Task: estimate the DFT (r2SCAN) result for the Mg2SiSe4(121) surface (No. 62) (Se-terminated, with 2 Se beneath).
Answer: outer atoms move out from slab middle (Se) -0.15 Å

Q: What does DFT (r2SCAN) give for a (010) slab of tantalum oxide (Ta2O5) (No. 12) (Ta2O5-terminated, with Ta2O5 beneath)?
A: The outer atoms move out from slab middle (Ta) is -0.06 Å.

Q: What does r2SCAN+rVV10 give for the (10-11) surface of BaCa2Te3 (P-3m1) (ending in half a plane of Ba over Te)?
A: The outer atoms move out from slab middle (Ba) is 0.16 Å.

Task: estimate the DFT (r2SCAN) result for a (010) slab of calcium gallium arsenide (Ca3Ga2As4) (No. 58) (Ca-terminated, with As beneath).
Answer: outer atoms move out from slab middle (Ca) -0.24 Å

Task: estimate the r2SCAN+rVV10 result for the C8H18Cu3N12O6S2(10-1) surface (No. 2) (N-terminated, with CuHO beneath).
Answer: outer atoms move out from slab middle (N) -0.47 Å

Task: estimate the DFT (r2SCAN) result for the intermetallic FeIr2(001) surface (No. 63) (FeIr2-terminated, with FeIr2 beneath).
Answer: outer atoms move out from slab middle (Fe) -0.08 Å

Q: What does DFT (r2SCAN) give for a (010) slab of europium nickel phosphide (EuNi2P4) (No. 70) (terminated by 2 P, with EuNi2 beneath)?
A: The outer atoms move out from slab middle (P) is 0.07 Å.

Q: What does DFT (r2SCAN) give for a (101) slab of gadolinium ruthenium germanide (GdRu2Ge2) (No. 139) (Ge-terminated, with Ru beneath)?
A: The outer atoms move out from slab middle (Ge) is 0.02 Å.